DFT results

Calculations on a SnGe₂SeTe₂(112̄0) slab [P3m1] (4.2 Å film) with GGA-PBE yield an electron affinity (EA) of 3.94 eV.
With r2SCAN meta-GGA, we obtain for ordered TlSe₀.₅S₀.₅ [Ima2] an electron band mass of 0.27 m_e.
Calculations on Bi₃Te₂Se [P3m1] with HSE06@PBE (remark: doubtful: the step to a band edge, which was taken from another method's bands, may not hold here) yield a calculated widest DOS gap near the Fermi level EF of 0.389 eV and a calculated HOMO-LUMO gap of 0.389 eV.
With GGA-PBEsol, we obtain for the (001) surface of Pd [Fm-3m] (3.9 Å film) a workfunction of 5.23 eV. In the lab, Pd (Fm-3m) shows a work function of 4.98 eV (mean value over faces).
Calculations on the (010) surface of CsK4 [C2/m] (11.0 Å film) with PET-MAD-S 1.6 (machine-learned potential) yield a specific surface energy of 0.10 J m-2.
Calculations on a neutral Nb monovacancy in niobium carbide (NbC) [I4/mmm] (under -0.8% of biaxial strain in the (001) plane, 32-atom cell) with GGA-PBEsol yield an electronic density of states near the Fermi level (within about 0.4 eV) of 0.338 states/eV per atom.
With DFT-LDA, we obtain for iridium (Ir) an electronic density of states near the Fermi level (within about 0.4 eV) of 0.943 states/eV per atom.
Calculations on As substituting for Si in fluorite-type CoSi2 [Fm-3m] (1 in 16) with GGA-PBE yield an electronic density of states near the Fermi level (within about 0.4 eV) of 0.309 states/eV per atom.